According to DFT-r2SCAN, Sc6GaAl [No. 123] has an average interband ε₂ between 800 and 2500 nm of 35.

At the DFT-r2SCAN level, YFeRuB2 [I-4m2] shows an average interband ε₂ between 800 and 2500 nm of 31.

According to DFT-r2SCAN, Ag5Au7 [No. 12] has an average interband ε₂ between 800 and 2500 nm of 21.

At the DFT-r2SCAN level, SrMgAu5 [No. 119] shows an average interband ε₂ between 800 and 2500 nm of 35.